Computed values

HfRh$_{2}$P$_{2}$ (P$\bar{3}$m1) by DFT (PBEsol) → volume 15.3 Å³/atom